## amorphous In-Ga-Zn-O (In:Ga:Zn = 1:3:6), Zn atom (bonded to 4 O; 3.39 Å from the defect) at an O vacancy (charge 0; the missing O was bonded to 2 Ga and 2 Zn; nearest metals Ga at 1.4 Å, Ga at 1.6 Å, Zn at 2.1 Å, Zn at 2.5 Å and Zn at 3.3 Å)
r2SCAN results
remark: such values missed their lab check; a learned potential made the glass
nuclear quadrupole coupling constant C_Q of ⁶⁷Zn: 24.7 MHz
η (EFG): 0.85

## amorphous In-Zn oxide (In:Zn = 1:1), Zn atom (bonded to 4 O; 3.38 Å from the defect) at interstitial H (charge -1; as a hydroxyl; nearest metals Zn at 2.3 Å, In at 2.5 Å, In at 2.6 Å, In at 2.8 Å and In at 2.8 Å)
LAK on r²SCAN geometries results
remark: such values missed their lab check; a learned potential made the glass; metals trap two of the electrons, and in HSE06 such forms are almost never as stable as charge +1; includes a lasting rearrangement of the glass
nuclear quadrupole coupling constant C_Q of ⁶⁷Zn: 27.8 MHz

## amorphous In-Zn oxide (In:Zn = 1:3), Zn atom (bonded to 4 O; 3.69 Å from the defect) at interstitial H (charge -1; as a hydroxyl; nearest metals In at 2.3 Å, Zn at 2.4 Å, Zn at 2.6 Å, In at 2.7 Å and Zn at 2.7 Å)
HSE06 on r²SCAN geometries results
remark: such values missed their lab check; a learned potential made the glass; it may ionize in a larger cell; metals trap two of the electrons, and in HSE06 such forms are almost never as stable as charge +1
nuclear quadrupole coupling constant C_Q of ⁶⁷Zn: 18.3 MHz

## amorphous InGaZnO4 (cooled at 270 K/ps), Zn atom (bonded to 4 O; 3.78 Å from the defect) at an O vacancy holding one H (charge +1; as H on metal; the missing O was bonded to 1 In and 2 Zn; nearest metals Zn at 1.8 Å, In at 2.2 Å, Zn at 2.3 Å, In at 2.8 Å and Ga at 3.1 Å)
LAK on r²SCAN geometries results
remark: such values missed their lab check; a learned potential made the glass; includes a lasting rearrangement of the glass
nuclear quadrupole coupling constant C_Q of ⁶⁷Zn: 32.7 MHz

## amorphous In-Ga-Zn-O (In:Ga:Zn = 1:1:2), Zn atom (bonded to 4 O; 2.75 Å from the defect) at interstitial H (charge -1; as a hydroxyl; nearest metals Zn at 2.3 Å, Zn at 2.4 Å, In at 2.5 Å, Zn at 2.8 Å and Zn at 3.1 Å)
HSE06 on r²SCAN geometries results
remark: such values missed their lab check; a learned potential made the glass; metals trap two of the electrons, and in HSE06 such forms are almost never as stable as charge +1
nuclear quadrupole coupling constant C_Q of ⁶⁷Zn: 16.5 MHz

## amorphous In-Ga-Zn-O (In:Ga:Zn = 2:1:1), Zn atom (bonded to 5 O; to 4 O without the defect; 2.67 Å from the defect) at interstitial H (charge -1; as H on metal; nearest metals Zn at 1.7 Å, In at 1.9 Å, In at 2.6 Å, Zn at 2.7 Å and In at 3.0 Å)
LAK on r²SCAN geometries results
remark: such values missed their lab check; a learned potential made the glass; usually not the lowest form at this charge
nuclear quadrupole coupling constant C_Q of ⁶⁷Zn: -23.2 MHz

## amorphous In-Ga-Zn-O (In:Ga:Zn = 3:1:2), Zn atom (neighbours O at 1.84, 1.93 and 1.96 Å; nearest metal In at 2.84 Å; 2.28 Å from the defect) at an O vacancy (charge +2; the missing O was bonded to 1 In, 1 Ga and 2 Zn; nearest metals Zn at 2.3 Å, In at 2.7 Å, Zn at 2.7 Å, Ga at 2.9 Å and Ga at 3.3 Å)
r2SCAN results
remark: such values missed their lab check; a learned potential made the glass
nuclear quadrupole coupling constant C_Q of ⁶⁷Zn: 38.6 MHz
η (EFG): 0.48

## amorphous In-Ga-Zn oxide (In:Ga:Zn = 1:1:4), Zn atom (bonded to 4 O; 3.60 Å from the defect) at an O vacancy holding one H (charge -1; as H on metal; the missing O was bonded to 4 Zn; nearest metals Zn at 1.1 Å, Zn at 1.6 Å, Zn at 2.2 Å, Zn at 3.2 Å and Zn at 3.3 Å)
LAK on r²SCAN geometries results
remark: such values missed their lab check; a learned potential made the glass; metals trap two of the electrons, and in HSE06 such forms are almost never as stable as charge +1; includes a lasting rearrangement of the glass; the sign means little, as η is near 1
nuclear quadrupole coupling constant C_Q of ⁶⁷Zn: 28.3 MHz